When intact adsorbed Sn(NMe2)4 on α-cristobalite SiO2(101) with 2.4 OSiMe3 and 2.4 OH per nm² (coverage 0.61 per nm²) is calculated with r²SCAN on r²SCAN+rVV10 geometries (remark: one of several forms of this termination; at best metastable, as a reacted form is lower), the vacuum level (VL) shift due to the adsorbate, referenced to the adsorbate-free surface is -0.20 eV.